First-principles data

- thallium bromide (P4/nmm, No. 129): DFT-PBE magnetic moment per atom 0.00 μB/atom
- copper selenate (P4/n, No. 85): DFT-r2SCAN magnetic moment per atom 0.00 μB/atom
- F2OW (Ima2, No. 46): r2SCAN+rVV10 magnetic moment per atom 0.00 μB/atom
- Fe6Ga6Ti (C2/m, No. 12): DFT-r2SCAN magnetic moment per atom 1.02 μB/atom
- AgBi2CsFr4 (R-3m, No. 166): r2SCAN+rVV10 magnetic moment per atom 0.00 μB/atom
- Co5O12P3 (P1, No. 1): DFT-r2SCAN magnetic moment per atom 0.40 μB/atom
- Eu3Cu2Be2P4 (P-3m1): DFT-r2SCAN magnetic moment per atom 1.91 μB/atom
- AlBr7MgTl (P-3, No. 147): r2SCAN+rVV10 magnetic moment per atom 0.00 μB/atom